DFT-r2SCAN gives La9YIn2 (No. 123) a stiffness coefficient c11 of 48.2 GPa, a stiffness coefficient c12 of 21.3 GPa, a stiffness coefficient c13 of 23.6 GPa, a stiffness coefficient c33 of 52.7 GPa, a stiffness coefficient c44 of 23.8 GPa and a stiffness coefficient c66 of 25.0 GPa.
DFT-r2SCAN predicts that SrLa2WO7 (P21/c) has a stiffness coefficient c46 of -5.1 GPa.
DFT-r2SCAN gives Ga11O15N (P1) a stiffness coefficient c11 of 336 GPa, a stiffness coefficient c12 of 88.4 GPa, a stiffness coefficient c13 of 160 GPa, a stiffness coefficient c22 of 364 GPa, a stiffness coefficient c23 of 163 GPa and a stiffness coefficient c33 of 266 GPa.
DFT-r2SCAN gives V12AlSn3 (No. 47) a stiffness coefficient c44 of 62.5 GPa, a stiffness coefficient c55 of 60.0 GPa and a stiffness coefficient c66 of 58.4 GPa.
DFT-r2SCAN gives ErCu2Si2 (No. 139) a stiffness coefficient c11 of 227 GPa, a stiffness coefficient c12 of 62.1 GPa, a stiffness coefficient c13 of 89.0 GPa, a stiffness coefficient c33 of 226 GPa, a stiffness coefficient c44 of 96.2 GPa and a stiffness coefficient c66 of 68.8 GPa.
DFT-r2SCAN predicts that ErCoC2 (Amm2) has a stiffness coefficient c11 of 242 GPa, a stiffness coefficient c12 of 82.1 GPa, a stiffness coefficient c13 of 101 GPa, a stiffness coefficient c22 of 433 GPa, a stiffness coefficient c23 of 190 GPa and a stiffness coefficient c33 of 358 GPa.
DFT-r2SCAN gives ZrTi2N (No. 65) a stiffness coefficient c44 of 55.8 GPa, a stiffness coefficient c55 of 107 GPa and a stiffness coefficient c66 of 104 GPa.
DFT-r2SCAN gives Ca2Rh2ZnSn3 (No. 8) a stiffness coefficient c46 of -2.6 GPa.
r2SCAN+rVV10 gives Ho(OH)2Cl (No. 11) a stiffness coefficient c46 of 5.7 GPa.
r2SCAN+U gives Y2NiB4O10 (No. 14) a stiffness coefficient c11 of 371 GPa, a stiffness coefficient c12 of 120 GPa, a stiffness coefficient c13 of 121 GPa, a stiffness coefficient c22 of 343 GPa, a stiffness coefficient c23 of 132 GPa and a stiffness coefficient c33 of 420 GPa.
DFT-r2SCAN predicts that Sr2PdPtIn4 (No. 38) has a stiffness coefficient c44 of 26.3 GPa, a stiffness coefficient c55 of 25.7 GPa and a stiffness coefficient c66 of 52.0 GPa.
r2SCAN+rVV10 predicts that C12H18Au2CuN6 (No. 4) has a stiffness coefficient c44 of 5.0 GPa, a stiffness coefficient c55 of 12.2 GPa, a stiffness coefficient c66 of 8.0 GPa, a stiffness coefficient c15 of -1.3 GPa, a stiffness coefficient c25 of 1.0 GPa and a stiffness coefficient c35 of 1.3 GPa.
r2SCAN+rVV10 gives La8P3Te3S (No. 166) a stiffness coefficient c11 of 110 GPa, a stiffness coefficient c12 of 33.1 GPa, a stiffness coefficient c13 of 48.0 GPa, a stiffness coefficient c33 of 90.0 GPa, a stiffness coefficient c44 of 48.6 GPa and a stiffness coefficient c14 of -21.0 GPa.
r2SCAN+rVV10 gives Cu3SbTe4 (No. 121) a stiffness coefficient c11 of 76.2 GPa, a stiffness coefficient c12 of 48.6 GPa, a stiffness coefficient c13 of 47.4 GPa, a stiffness coefficient c33 of 74.4 GPa, a stiffness coefficient c44 of 28.5 GPa and a stiffness coefficient c66 of 26.1 GPa.
DFT-r2SCAN predicts that TiZn (P4/mmm) has a stiffness coefficient c11 of 197 GPa, a stiffness coefficient c12 of 50.4 GPa, a stiffness coefficient c13 of 96.8 GPa, a stiffness coefficient c33 of 158 GPa, a stiffness coefficient c44 of 111 GPa and a stiffness coefficient c66 of 47.1 GPa.
r2SCAN+rVV10 gives Y2PTe (No. 194) a stiffness coefficient c11 of 137 GPa, a stiffness coefficient c12 of 45.2 GPa, a stiffness coefficient c13 of 53.6 GPa, a stiffness coefficient c33 of 145 GPa and a stiffness coefficient c44 of 68.2 GPa.
r2SCAN+U gives BaCo4InO7 (P1) a stiffness coefficient c11 of 189 GPa, a stiffness coefficient c12 of 113 GPa, a stiffness coefficient c13 of 96.0 GPa, a stiffness coefficient c22 of 190 GPa, a stiffness coefficient c23 of 96.2 GPa and a stiffness coefficient c33 of 195 GPa.
r2SCAN+U gives Cr2Ti4O11 (P-1) a stiffness coefficient c45 of 16.9 GPa, a stiffness coefficient c46 of 12.3 GPa and a stiffness coefficient c56 of -14.9 GPa.
DFT-r2SCAN predicts that BaAgSeF (No. 129) has a stiffness coefficient c11 of 97.9 GPa, a stiffness coefficient c12 of 28.8 GPa, a stiffness coefficient c13 of 41.4 GPa, a stiffness coefficient c33 of 61.9 GPa, a stiffness coefficient c44 of 29.4 GPa and a stiffness coefficient c66 of 19.9 GPa.
r2SCAN+rVV10 gives SrAgBiS3 (No. 11) a stiffness coefficient c11 of 64.4 GPa, a stiffness coefficient c12 of 36.0 GPa, a stiffness coefficient c13 of 36.9 GPa, a stiffness coefficient c22 of 109 GPa, a stiffness coefficient c23 of 34.4 GPa and a stiffness coefficient c33 of 99.9 GPa.
DFT-r2SCAN predicts that LaGeBO5 stillwellite (No. 144) has a stiffness coefficient c15 of -0.6 GPa.
r2SCAN+rVV10 gives K4(CO3)2·3H2O (No. 15) a stiffness coefficient c11 of 52.0 GPa, a stiffness coefficient c12 of 31.9 GPa, a stiffness coefficient c13 of 20.4 GPa, a stiffness coefficient c22 of 52.7 GPa, a stiffness coefficient c23 of 30.5 GPa and a stiffness coefficient c33 of 71.7 GPa.
r2SCAN+rVV10 gives Cs2PdBi2 (No. 63) a stiffness coefficient c11 of 22.3 GPa, a stiffness coefficient c12 of 12.7 GPa, a stiffness coefficient c13 of 6.8 GPa, a stiffness coefficient c22 of 28.2 GPa, a stiffness coefficient c23 of 17.6 GPa and a stiffness coefficient c33 of 35.8 GPa.
DFT-r2SCAN predicts that Bi3SbO7 (No. 2) has a stiffness coefficient c24 of 1.6 GPa, a stiffness coefficient c25 of -10.4 GPa, a stiffness coefficient c26 of -17.0 GPa, a stiffness coefficient c34 of 24.8 GPa, a stiffness coefficient c35 of 11.1 GPa and a stiffness coefficient c36 of -14.0 GPa.
DFT-r2SCAN predicts that CaPdCuSi2 (I-4m2) has a stiffness coefficient c11 of 180 GPa, a stiffness coefficient c12 of 51.4 GPa, a stiffness coefficient c13 of 85.0 GPa, a stiffness coefficient c33 of 185 GPa, a stiffness coefficient c44 of 58.8 GPa and a stiffness coefficient c66 of 38.4 GPa.
DFT-r2SCAN predicts that CaMnCoAs2 (No. 8) has a stiffness coefficient c44 of 34.4 GPa, a stiffness coefficient c55 of 6.8 GPa, a stiffness coefficient c66 of 42.5 GPa, a stiffness coefficient c15 of 0.4 GPa, a stiffness coefficient c25 of -0.9 GPa and a stiffness coefficient c35 of -1.7 GPa.
DFT-r2SCAN gives LaBiO4 (I41/a) (remark: elastically unstable) a stiffness coefficient c16 of -40.1 GPa.
DFT-r2SCAN gives Ca2ZrO4 (No. 55) a stiffness coefficient c44 of 89.7 GPa, a stiffness coefficient c55 of 49.7 GPa and a stiffness coefficient c66 of 78.8 GPa.
DFT-r2SCAN predicts that YNi4In (No. 216) has a stiffness coefficient c11 of 209 GPa, a stiffness coefficient c12 of 117 GPa and a stiffness coefficient c44 of 68.2 GPa.
DFT-r2SCAN gives Zr2TiGe2 (No. 127) a stiffness coefficient c11 of 239 GPa, a stiffness coefficient c12 of 80.9 GPa, a stiffness coefficient c13 of 85.0 GPa, a stiffness coefficient c33 of 223 GPa, a stiffness coefficient c44 of 112 GPa and a stiffness coefficient c66 of 76.7 GPa.
DFT-r2SCAN gives Mo2Co3Ir3 (Pm) a stiffness coefficient c11 of 490 GPa, a stiffness coefficient c12 of 157 GPa, a stiffness coefficient c13 of 187 GPa, a stiffness coefficient c22 of 524 GPa, a stiffness coefficient c23 of 160 GPa and a stiffness coefficient c33 of 497 GPa.
DFT-r2SCAN predicts that ScRuPtAl (No. 47) has a stiffness coefficient c11 of 270 GPa, a stiffness coefficient c12 of 129 GPa, a stiffness coefficient c13 of 139 GPa, a stiffness coefficient c22 of 289 GPa, a stiffness coefficient c23 of 129 GPa and a stiffness coefficient c33 of 305 GPa.